Computed values

We ran hybrid DFT (HSE06) on monoclinic AlB3SbAs3 (Pm) and found that its calculated energy gap is 1.16 eV. We ran DFT (LDA) on trigonal Sn2S3 (P-3m1) and found that its lowest ω_opt(Γ) (< 0 if imaginary) is 57.31 cm^-1. When monoclinic Rb2SnCd2Te4 (C2/m) is calculated with DFT-PBEsol, the εs is 23.4. We ran DFT-PBEsol on ilmenite-type ZnTiO3 (R-3) (+2.25% uniaxial strain along [0001], other dimensions held) and found that its εs is 28.2. In experiments on unstrained ZnTiO3 (R-3), the static permittivity is 19 (ceramic, at 10 GHz).